First-principles data

At the r2SCAN+rVV10 level, the reaction Cl* + Hf(NEtMe)4 → NEtMe* + HfCl(NEtMe)3 (Hf(NEtMe)4 = tetrakis(ethylmethylamido)hafnium) on β-Si3N4(0001) with Cl and NH coverages of 6.0 and 6.0 nm⁻² (1.50 nm² cell) (remark: this method missed its lab check on barriers) shows an activation barrier (from the adsorbed state) of 2.42 eV and a transition-state energy (relative to the separated reactants) of 1.75 eV.
According to transition-state theory on r2SCAN+rVV10, the reaction Ru(tmm)(CO)3 → Ru(tmm)(CO)2* + CO (Ru(tmm)(CO)3 = tricarbonyl(trimethylenemethane)ruthenium) at a full inhibitor layer of butanethiol (bound by BuSH → C4H9S* + H*; 0.8 per nm²) on bare a-HfO2 (1.19 nm² cell, gas at 10 Pa) (remark: not checked against measurements; from a constrained structure, not a true saddle; one patch of a glass that a learned potential made; with estimated vibrations) has a log10 of the net rate per site in s⁻¹, ignoring competing reactions (150 °C) of -12.3, a log10 of the net rate per site in s⁻¹, ignoring competing reactions (250 °C) of -9.6 and a log10 of the net rate per site in s⁻¹, ignoring competing reactions (350 °C) of -8.2.
According to rev-vdW-DF2//r2SCAN+rVV10, the reaction HfCl4 → HfCl3* + Cl* at a full inhibitor layer of butanethiol (bound by BuSH → C4H9S* + ½ H2; 5.7 per nm²), less one molecule per cell, on (0001)-oriented Ru with a (2×2) superstructure of hcp-bound O (one O per four surface Ru atoms) (1.76 nm² cell) (remark: not checked against measurements; the inhibitors move aside, over an unknown barrier; the reference layer relaxed to a lower form) has a reaction energy (from the separated reactants to the adsorbed products) of -0.29 eV.
According to optB88-vdW//r2SCAN+rVV10, RuO4 adsorbed on a full inhibitor layer of benzaldehyde (bound by benzaldehyde → benzaldehyde*; 2.2 per nm²) on pristine TiN(100) (1.78 nm² cell) (remark: not checked against measurements; its electronic state is in doubt) has a molecular adsorption energy (negative if bound) of -5.79 eV.
According to rev-vdW-DF2//r2SCAN+rVV10, the reaction Mo(C6H6)(C6H6·H)* + H2 → MoH(C6H6)* + C6H6·H2 on methylated amorphous SiO2 (a model of SiOCH), with 2.8 Si-CH3 and 1.4 OH per nm², carrying the product of O-H* + Mo(C6H6)2 → O-Mo(C6H6)(C6H6·H)* (1.45 nm² cell) (remark: not checked against measurements; a lower path may exist; one patch of a glass that a learned potential made; the slab may have a lower form) has an activation barrier (from the adsorbed state) of 0.88 eV and a transition-state energy (relative to the separated reactants) of 0.82 eV.
At the transition-state theory on optB88-vdW//r2SCAN+rVV10 level, the reaction 2 SiC4H11O3* → Si2C4H13O6* + C4H9* at a full inhibitor layer of butyltrihydroxysilane (bound by Si(nBu)(OH)3 → SiC4H11O3* + ½ H2; 5.2 per nm²) on pristine Mo(110) (1.54 nm² cell) (remark: r2SCAN+rVV10 missed its lab check on layers' densities and losses; from a constrained structure, not a true saddle; the products may lie far above their lowest places; with estimated vibrations) shows a log10 of the reverse rate constant in s⁻¹ (250 °C) of 10.9.
At the transition-state theory on optB88-vdW//r2SCAN+rVV10 level, bis(cyclopentadienyl)ruthenium adsorbed on W(110) surface covered by half a monolayer of oxygen on triply coordinated sites in a (2×1) pattern (1.13 nm² cell, gas at 10 Pa) (remark: not checked against measurements) shows a log10 of the equilibrium fractional coverage by the intact molecule, ignoring reactions (250 °C) of -5.6.
At the optB88-vdW//r2SCAN+rVV10 level, the reaction [C6H5N]H* + InCp → [C6H5N]In* + CpH (InCp = (cyclopentadienyl)indium) at a full inhibitor layer of aniline (bound by aniline + OH* → C6H6N* + H2O; 4.5 per nm²) on amorphous Al2O3 with 7.2 OH per 100 Å² of surface (1.11 nm² cell) (remark: not checked against measurements; from a constrained structure, not a true saddle; one patch of a glass that a learned potential made; the slab has a lower form) shows a transition-state energy (relative to the separated reactants) of 3.46 eV and an activation barrier (from the adsorbed state) of 3.90 eV.
According to transition-state theory on optB88-vdW//r2SCAN+rVV10, the reaction O-H* + RuCp2 → O-Ru(C5H5)* + CpH (RuCp2 = bis(cyclopentadienyl)ruthenium) on rutile SnO2(110) terminated by 4.7 terminal and 4.7 bridging OH groups per nm² (1.29 nm² cell, gas at 10 Pa) (remark: r2SCAN+rVV10 missed its lab check on sticking probabilities; an electron probably moves on adsorption; other bonds change too; sensitive to the slab's thickness) has a log10 of the net rate per site in s⁻¹, ignoring competing reactions (150 °C) of -13.8, a log10 of the net rate per site in s⁻¹, ignoring competing reactions (250 °C) of -10.3, a log10 of the net rate per site in s⁻¹, ignoring competing reactions (350 °C) of -7.9 and a log10 of the net rate per site in s⁻¹, ignoring competing reactions (450 °C) of -6.3.
At the transition-state theory on rev-vdW-DF2//r2SCAN+rVV10 level, bis(ethylcyclopentadienyl)ruthenium adsorbed on a full inhibitor layer of imidazole (bound by imidazole → C3H3N2* + ½ H2; 6.1 per nm²), less one molecule per cell, on pristine Cu(111) (1.48 nm² cell, gas at 10 Pa) (remark: not checked against measurements; with estimated vibrations) shows a log10 of the equilibrium fractional coverage by the intact molecule, ignoring reactions (250 °C) of -9.3.
According to transition-state theory on r2SCAN+rVV10, the reaction Ru(tmm)(CO)3 → Ru(tmm)(CO)2* + CO (Ru(tmm)(CO)3 = tricarbonyl(trimethylenemethane)ruthenium) at a full inhibitor layer of aniline (bound by aniline + OH* → C6H6N* + H2O; 4.3 per nm²) on amorphous InGaZnO4 with 6.9 OH per 100 Å² of surface (1.16 nm² cell, gas at 10 Pa) (remark: not checked against measurements; from a constrained structure, not a true saddle; one patch of a glass that a learned potential made; the slab has a lower form; with estimated vibrations) has a log10 of the prefactor of the reaction from the adsorbed state in s⁻¹ (250 °C) of 13.1 and a log10 of the rate constant of the reaction from the adsorbed state in s⁻¹ (250 °C) of -32.1.
At the transition-state theory on rev-vdW-DF2//r2SCAN+rVV10 level, the reaction MoO2(acac)2 → MoC10H14O5* + O* (MoO2(acac)2 = bis(acetylacetonato)dioxomolybdenum) on Si(100)-(2×1) with two H per dimer, one on each dimer atom (2.36 nm² cell, gas at 10 Pa) (remark: this method missed its lab check on sticking probabilities; other bonds change too) shows a log10 of the reverse rate constant in s⁻¹ (250 °C) of 1.3.